With r²SCAN+rVV10, we obtain for C13H8N2O5 (Fdd2, No. 43) an occupation n_2p per N atom of 1.9 and a normalized first moment of the occupied N 2p projected density of states about the VBM of -7.47 eV.

Calculations on HfTi2Sn (P4/mmm, No. 123) with r2SCAN meta-GGA yield an occupation n_5p per Sn atom of 3.2 and an EF-referenced center of mass of the occupied Sn 5p partial DOS of -3.13 eV.